First-principles data

crystal, space group, system, theory, remark, E_surf [J m⁻²]
tetragonal BaZrIr, No. 129, "(100) surface plane, 11.7 Å film", vdW-DF3-opt1, doubtful: it includes the strain energy of another functional's geometry, 1.17
trirutile Ta₂VO₆, -, "(100) surface plane, 7.1 Å film", PBEsol+SOC, not the ground state; doubtful: it includes the strain energy of another functional's geometry, 1.19
V5Mo2, C2/m, "(100) surface, 13.4 Å film", PET-OMat-S (machine-learned potential), -, 2.88
tetragonal La₄HfAs₅, No. 79, "(100) surface plane, 18.8 Å film", optB88-vdW, doubtful: it includes the strain energy of another functional's geometry, 1.08
Sc2AsSb, P4/mmm, "(110) surface, 16.9 Å film", WC, doubtful: it includes the strain energy of another functional's geometry, 0.64
tetragonal Co₃Pt₂Al, No. 123, "(101) surface plane, 10.4 Å film", r²SCAN, -, 2.07
monoclinic Zr₄BTe₄, No. 12, "(010) surface plane, 7.5 Å film", PET-OMAD-S (machine-learned potential), -, 1.20
InTe, I4/mcm, "(101) surface, 10.8 Å film", PBEsol, -, 0.42
double perovskite La₂NiPtO₆, -, "(010) surface plane, 5.7 Å film", MACE-MPA-0 (machine-learned potential), -, 1.15
tetragonal SrMgPdSi₂, No. 119, "(100) surface plane, 6.3 Å film", PBEsol, -, 1.18
hexagonal YRh₂Sn, No. 194, "(101̄0) surface plane, 3.8 Å film", r²SCAN+D3(BJ), -, 1.98
tetragonal Ti₄Ga₅Sn, No. 83, "(110) surface plane, 9.0 Å film", r²SCAN, -, 1.97